Formula & Symmetry & Case & Method & Remark & Result \\
\hline
Ca$_{3}$Mg$_{3}$In$_{8}$ & #12 & neutral Ca$_\text{i}$, 28-site supercell & HSE06 & - & electronic DOS in a window of about ±0.4 eV centered on the Fermi energy 0.325 states/eV per atom \\
Au$_{8}$Ag$_{3}$ & #12 & - & PBEsol & - & electronic DOS in a window of about ±0.4 eV centered on the Fermi energy 0.275 states/eV per atom; Hill shear modulus 29.98 GPa; VRH Young's modulus 84.63 GPa; VRH Poisson's ratio 0.411; isotropic aggregate V$_{P}$ 3.425 km/s; polycrystalline transverse sound velocity 1.329 km/s \\
FeRh2Al3 & P4/mmm & - & LDA & - & calculated bandgap 0.00 eV \\
ordered Ga$_{1.5}$Al$_{1.5}$BP$_{4}$ & #160 & - & PBEsol & - & enthalpy of formation -0.29 eV/atom \\
Ni$_{3}$AgCo$_{2}$Sn$_{2}$ & #6 & - & PBEsol & - & calculated bandgap 0.00 eV \\
Sn$_{2}$PtSe$_{6}$ & #162 & P$_\text{Se}$, substitution level 1/18 & B3LYP & - & calculated energy of the lowest unoccupied state relative to the highest occupied state 0.982 eV; total spin magnetic moment of the cell 1 Bohr magnetons; maximum spin magnetic moment on a single atom 0.271 Bohr magnetons \\
Pt$_{4}$NiCu$_{5}$ & - & thin (100)-oriented layer, with a thickness of about 13 Å, orientation given in the ordered crystal's own axes & BLYP & - & work function φ 4.44 eV \\
ordered Ge$_{0.25}$Si$_{0.75}$(001) & #59 & H-terminated 10.9 Å slab & HSE06 & doubtful: the cell's symmetry or starting geometry may have kept it from a lower structure & γ (relative to bulk and molecular H$_{2}$) 0.566 J m-2 \\